GaSc4N5 (I-4) | DFT-PBEsol | Debye temperature ΘD from the average sound velocity 479.2 K